one-shot HSE06 on r2SCAN+rVV10 orbitals and geometries run on free-standing Al₂O₃(001) (θ parent phase, C2/m, thickness of 6 cation layers), 11.8 × 2.9 × 5.6 Å cell setting, 2×1 lateral supercell, uptake of 5 H₂O per 34 Å² of each surface (remark: not checked against measurements) finished: excess energy over the bulk corundum-type α phase (space group R3̄c) and isolated H₂O at 0 K = -116.7 meV per cation, energy of the crystal that it was cut from relative to the bulk α (corundum, R-3c) phase = 45.1 meV per cation